Simulation summary

Compound	Space group	System	Method	Remark	Result
Ba-La-Ca compound BaLa2Ca3	No. 123	-	mBEEF	-	mean density of states in a window of roughly ±0.4 eV centred on EF 1.395 states/eV per atom
Ta-V compound TaV	No. 123	periodic 3/3 multilayer	PBEsol	-	mean density of states in a window of roughly ±0.4 eV centred on EF 1.435 states/eV per atom; orientationally averaged unscreened plasma frequency 6.989 eV; basal-plane Drude plasma energy ħω_p 7.487 eV; c-axis Drude plasma frequency 5.869 eV; mean ρ0 × λ over crystal directions 4.695 10⁻¹⁶ Ω m²; ab-plane ρ × λ 3.957 10⁻¹⁶ Ω m²
Pd-Pt-Ag-Ga compound PdPt3Ag2Ga2	No. 107	-	AM05	-	mean density of states in a window of roughly ±0.4 eV centred on EF 0.260 states/eV per atom
Mg-Cu-Au-Bi compound Mg6Cu2AuBi3	No. 71	-	PBEsol	doubtful	mean density of states in a window of roughly ±0.4 eV centred on EF 0.365 states/eV per atom
CaMgRh2N2	Fmmm	-	MS-B86bl	-	mean density of states in a window of roughly ±0.4 eV centred on EF 0.408 states/eV per atom; mixing enthalpy with respect to P42/mmc CaRhN and P42/mmc MgRhN 21.92 meV/atom
Ta-Ru-Al compound Ta2RuAl3	No. 194	-	revTPSS	-	mean density of states in a window of roughly ±0.4 eV centred on EF 0.638 states/eV per atom
Ta-Nb-W-Mo compound TaNbW2Mo8	No. 2	-	PBEsol	-	mean density of states in a window of roughly ±0.4 eV centred on EF 0.515 states/eV per atom; G_Hill 124.8 GPa; Hill-averaged Young's modulus 324.9 GPa; highest Γ-point phonon frequency of the simulation cell 274.9 cm⁻¹; mixing enthalpy with respect to C2/m NbWMo4 and C2/m TaWMo4 0.163 meV/atom; ν (Hill average) 0.302
Hf-Zn-Ga compound Hf2ZnGa5	No. 65	-	PBEsol	-	mean density of states in a window of roughly ±0.4 eV centred on EF 0.428 states/eV per atom; G_Hill 74.43 GPa; Hill-averaged Young's modulus 183.1 GPa; highest Γ-point phonon frequency of the simulation cell 227.4 cm⁻¹; ν (Hill average) 0.230; longitudinal wave velocity of the polycrystalline aggregate 4.679 km/s
ZrZn5	P2/m	-	vdW-DF3-opt1	-	mean density of states in a window of roughly ±0.4 eV centred on EF 0.390 states/eV per atom
sodium lithium nickel oxide (NaLiNi2O4)	No. 2	-	PBEsol	-	mean density of states in a window of roughly ±0.4 eV centred on EF 0.298 states/eV per atom; G_Hill 64.87 GPa; Hill-averaged Young's modulus 165.7 GPa; highest Γ-point phonon frequency of the simulation cell 591.9 cm⁻¹; largest single-site spin moment (m_max) 0.762 Bohr magnetons; mixing enthalpy with respect to P21/c NaNiO2 and P21/c LiNiO2 17.95 meV/atom
AgInTeSe	No. 1	-	PBEsol	-	mean density of states in a window of roughly ±0.4 eV centred on EF 0.393 states/eV per atom; G_Hill 24.15 GPa; Hill-averaged Young's modulus 64.47 GPa; highest Γ-point phonon frequency of the simulation cell 151.8 cm⁻¹; mixing enthalpy with respect to R-3m AgInSe2 and R-3m AgInTe2 9.943 meV/atom; ν (Hill average) 0.335
calcium lanthanum iron carbide (Ca3LaFe4C4)	No. 107	-	PBEsol+SOC	-	mean density of states in a window of roughly ±0.4 eV centred on EF 0.768 states/eV per atom
iron aluminum germanide (Fe4Al3Ge)	No. 229	-	PBEsol+SOC	-	mean density of states in a window of roughly ±0.4 eV centred on EF 1.044 states/eV per atom; largest single-site spin moment (m_max) 0.438 Bohr magnetons; highest atom-resolved orbital moment mL in absolute value 0.025 Bohr magnetons; mixing enthalpy with respect to Pm-3m FeAl and Pm-3m FeGe -46.27 meV/atom
Pd-Cu-Zn compound Pd2CuZn	No. 2	-	SG4	-	mean density of states in a window of roughly ±0.4 eV centred on EF 0.455 states/eV per atom
fluorite-type platinum dialuminide	-	-	LDA	-	mean density of states in a window of roughly ±0.4 eV centred on EF 0.394 states/eV per atom
Sc2Au2CdCu	I4/mmm	-	r2SCAN	-	mean density of states in a window of roughly ±0.4 eV centred on EF 0.298 states/eV per atom
Hf-Cd compound Hf5Cd	No. 123	-	PBEsol	-	mean density of states in a window of roughly ±0.4 eV centred on EF 1.089 states/eV per atom; highest Γ-point phonon frequency of the simulation cell 147.4 cm⁻¹
indium chromium nickel oxide (In3Cr2NiO6)	No. 12	-	PBEsol	not the ground state	mean density of states in a window of roughly ±0.4 eV centred on EF 0.478 states/eV per atom; DOS spin polarization near EF 84.08 %; G_Hill 59.80 GPa; Hill-averaged Young's modulus 158.1 GPa; highest Γ-point phonon frequency of the simulation cell 558.7 cm⁻¹; largest single-site spin moment (m_max) 2.306 Bohr magnetons
chromium diselenide (CrSe2)	No. 205	-	HSE06	-	mean density of states in a window of roughly ±0.4 eV centred on EF 0.243 states/eV per atom; DOS spin polarization near EF 57.27 %; largest single-site spin moment (m_max) 2.982 Bohr magnetons
LuSiS	No. 129	-	vdW-DF-cx	-	mean density of states in a window of roughly ±0.4 eV centred on EF 0.281 states/eV per atom
Ti8Fe2ZnCd	I4/mmm	-0.75% uniaxial strain along [001]	PBEsol	-	mean density of states in a window of roughly ±0.4 eV centred on EF 0.809 states/eV per atom; strain energy per atom 0.237 meV/atom; axial stress under uniaxial loading (tensile positive) -0.790 GPa
V-Pd-Zn compound VPd2Zn	No. 69	-	optB86b-vdW	-	mean density of states in a window of roughly ±0.4 eV centred on EF 0.867 states/eV per atom; largest single-site spin moment (m_max) 1.510 Bohr magnetons
Mo-Ni-Al compound MoNi3Al2	No. 123	-	PBEsol	-	mean density of states in a window of roughly ±0.4 eV centred on EF 0.672 states/eV per atom
hafnium tungsten titanium nitride (HfWTiN3)	No. 164	-	MS-PBEl	-	mean density of states in a window of roughly ±0.4 eV centred on EF 0.437 states/eV per atom